Within HISS, a (010)-oriented Fe2Pt3Al surface [Cmmm, No. 65] (film 5.8 angstroms in thickness) is found to have a theoretical band gap Eg of 0.00 eV. Mo3FeAl2C2 [Cm] was studied in PBEsol, where its electronic density of states near the Fermi level (within about 0.4 eV) equals 0.597 states/eV per atom. Ga on the Hg site in MnHgTe2 [R-3m, No. 166] (1-in-7 replacement) was studied in PBEsol, where its electronic density of states near the Fermi level (within about 0.4 eV) equals 0.511 states/eV per atom, its near-EF spin polarization equals 4.29 %, its net spin magnetisation per cell equals 23.33 μ_B and its max. atomic spin moment ms equals 3.425 μ_B. Zn substituting for B in SrB2F8 [C2/m] (1 in 8) was studied in DD-r2SCANH, where its theoretical widest DOS gap near the Fermi level EF equals 8.728 eV, its net spin magnetisation per cell equals 1 μ_B and its max. atomic spin moment ms equals 0.380 μ_B. Within LDA, Fe on the Sn site (next to 6 Te) in ZrSnS2Te2 [P3m1, No. 156] (1-in-8 replacement) (remark: doubtful: it includes the strain energy of another functional's geometry) is found to have a substitution energy E_sub of 0.27 eV. Within PBEsol, a (010)-oriented Pb5S2SeTe2 surface [C2/m, No. 12] (film 8.7 angstroms in thickness) is found to have a theoretical band gap Eg of 0.97 eV. The (100) surface of SrAg2SbAs [P4/nmm] (4.6 Å film) was studied in HISS (remark: doubtful: it includes the strain energy of another functional's geometry), where its surface formation energy equals 0.59 J m-2. Within MACE-MPA-0 (machine-learned potential), Au on the Ti site in Ti2Rh [I4/mmm, No. 139] (1-in-18 replacement) is found to have a substitution energy E_sub of 0.54 eV.